Calculated properties

monoclinic GeSnS$_3$Se (space group Pm)
functional: r²SCAN+D3(BJ)
mean Ge-site bond distance (CN = 6): 2.468 Å